Calculated properties

formula  case  theory  remark  ΔE<sub>mix</sub> vs. isostructural 2D Hf<sub>3</sub>TiS<sub>8</sub> and 2D Zr<sub>3</sub>TiS<sub>8</sub> [meV/atom]
HfZr<sub>2</sub>TiS<sub>8</sub>  2D form  DFT-LDA  doubtful: it includes the strain energy of another functional's geometry  -0.018